Within DFT (PBEsol), AlWV (I4mm) is found to have an elastic stiffness c13 of 131.4 GPa, an elastic stiffness c33 of 277.8 GPa, an elastic stiffness c44 of 110.5 GPa, a direction-averaged ω_p of 3.512 eV, an in-plane Drude plasma frequency of 3.319 eV and a Drude plasma frequency for light polarized along c of 3.870 eV.

Within SOGGA, GaCuPdIr (F-43m) (ε_biax = -2% in the (001) plane) is found to have a N(E) within ~0.2 eV of E_F of 0.348 states/eV per atom, a mean Fermi speed of 5.815 10⁵ m/s, a strain energy per atom of 5.308 meV atom⁻¹ and a ⟨σ_∥⟩ (tension positive) of -3.090 GPa.

Within EAM (force field), NiMo (Pmma) (lattice parameters set to MoPt values) is found to have a lowest zone-center optical phonon frequency (negative if imaginary) of 52.61 cm^-1.

AlGaIn2P3Sb (Cm) was studied in MACE-MPA-0 (machine-learned potential), where its ΔE_f equals -0.27 eV/atom.